[DFT-HSE06] 2H-molybdenum diselenide, Ni in an interstitial position (remark: a lower state may be missing; a further charge may be stable; this method missed its lab check): highest stable charge q = 1 e, lower limit of the stable charge states = 0.00 e
[rev-vdW-DF2] MoOF* → MoF* + O* on Mo(111) (remark: this method puts whole depositions too far uphill): ΔE of reaction with adsorbates at infinite separation = 0.16 eV
[a collision-limit estimate on ωB97M-V//PBE0-D3(BJ)] gas-phase reaction Si(vinyl)F3 → SiF3 + vinyl (remark: not checked against measurements): upper-limit estimate of log10(k∞ / s⁻¹) at T = 200 °C = -31.4, upper-limit estimate of log10(k∞ / s⁻¹) at T = 300 °C = -22.6, upper-limit estimate of log10(k∞ / s⁻¹) at T = 400 °C = -16.4
[rev-vdW-DF2//r²SCAN+rVV10] Cl2 on Si(100)-(2×1) with each dimer atom capped by a single H, coverage 0.85 per nm², intact (remark: not checked against measurements; at best metastable, as a reacted form is lower in r2SCAN+rVV10): E_slab+ads − E_slab − E_ads,free = -0.29 eV